Simulation summary

At the r2SCAN+rVV10 level, ordered PbSe0.2S0.8 (C2/m) shows a calculated least direct gap with spin-orbit coupling of 0.09 eV.